Computed values

Q: What does DFT-r2SCAN give for SrCaPdAu in Amm2?
A: The principal EFG component Vzz at the Sr site is -0.72 ×10²¹ V/m², the (Vxx − Vyy)/Vzz at the Sr site is 0.84, the unsigned quadrupole coupling constant (QCC) of Sr is 5.31 MHz, the highest NQR transition frequency for Sr is 0.832 MHz, the principal EFG component Vzz at the Ca site is -0.78 ×10²¹ V/m² and the (Vxx − Vyy)/Vzz at the Ca site is 0.53.